{"formula": "gaseous Os(OH)", "case": "name: hydroxoosmium", "xc": "binary-encounter-Bethe (BEB) theory on Hartree-Fock orbitals with an ωB97M-V threshold", "remark": "not checked against measurements; its ionization threshold is unsure; Hartree-Fock's electronic state may differ from DFT's", "total electron-impact ionization cross section at 70 eV [Å²]": 7.49, "total electron-impact ionization cross section at 100 eV [Å²]": 7.32, "total electron-impact ionization cross section at 200 eV [Å²]": 5.94, "total electron-impact ionization cross section at 500 eV [Å²]": 3.59, "total electron-impact ionization cross section at 1000 eV [Å²]": 2.20}
{"formula": "CH3O adsorbate layer on the Si termination of C49-TiSi2(021) (axis convention a < c < b)", "case": "1.36 nm² cell", "xc": "rev-vdW-DF2", "remark": "not checked against measurements; the surface itself rearranges; at best metastable in rev-vdW-DF2; may be far too high, as forms that rebuild the surface were set aside", "mean formation energy per adsorbate (11.1 per nm², against CH4(g), H2O(g) and H2(g)) [eV]": 0.31, "mean formation energy per adsorbate (13.3 per nm², against CH4(g), H2O(g) and H2(g)) [eV]": 0.79}
{"formula": "aqueous cleavage of the B-O bond of [B(OH)3-OSiH3]⁻ (a cluster model of borosilicate glass) by F⁻", "case": "3 further explicit waters, etchant at 1 mol/L, dissociative path", "xc": "PBE0-D3(BJ)/SMD//B3LYP-D4", "remark": "this method missed its lab check; the change with temperature is unreliable; continuum solvation is poor at so high a charge", "log10 of the Eyring rate per bond in s⁻¹ (80 °C, 1 mol/L of etchant)": 2.6}
{"formula": "single Ir atom on freestanding h-BN monolayer with a 21.8° tilt grain boundary of pentagon-heptagon (5-7) pairs containing N-N bonds", "xc": "rev-vdW-DF2 on r2SCAN+rVV10 geometries", "remark": "not checked against measurements; the highest hop lies on one face, not in the crossing", "barrier to pass through the sheet from its deepest site [eV]": 1.97}
{"formula": "electron attachment to an isolated PH2(CF3) molecule with dissociation into neutral PH2 and the CF3⁻ anion", "xc": "CCSD(T)//ωB97X-D3(BJ)", "remark": "not checked against measurements", "thermochemical threshold energy at 0 K [eV]": 1.31}
{"formula": "*HCOO → *HCO + *O over Mo(110)", "xc": "r2SCAN+rVV10//rev-vdW-DF2", "remark": "not checked against measurements", "reaction energy (each species adsorbed separately) [eV]": -1.56}
{"formula": "an isolated pair of neutral Mo and Os atoms", "case": "lowest electronic state found, relative to the separate atoms", "xc": "scalar-relativistic PBE0", "remark": "not checked against measurements", "interaction energy (0.8 Å apart) [eV]": 645.7, "interaction energy (0.9 Å apart) [eV]": 380.0, "interaction energy (1 Å apart) [eV]": 225.6}
{"formula": "a free-standing (101) film of 8 cation layers cut from polar orthorhombic (Pca21) ZrO2", "case": "polar axis c, with 1 NH3 taken up on each face per 37 Å² cell", "xc": "LDA on r2SCAN+rVV10 geometries", "remark": "not checked against measurements", "energy of the crystal that it was cut from relative to the bulk monoclinic (P21/c) phase [meV per cation]": 40.1}